α-cristobalite SiO2(101) with 4.9 single silanols per nm², reaction O-H* + GeCl4 + pyridine → O-GeCl3* + pyridine·HCl (first ligand exchange), 1.63 nm² cell by transition-state theory on rev-vdW-DF2//r²SCAN+rVV10 (remark: r2SCAN+rVV10 missed its lab check on barriers; the products lie above the transition state) => common logarithm of the rate coefficient in s⁻¹ for reaction from the adsorbed state at T = 100 °C 5.3, common logarithm of the rate coefficient in s⁻¹ for reaction from the adsorbed state at T = 200 °C 6.6, common logarithm of the rate coefficient in s⁻¹ for reaction from the adsorbed state at T = 300 °C 7.5, common logarithm of the rate coefficient in s⁻¹ for reaction from the adsorbed state at T = 400 °C 8.1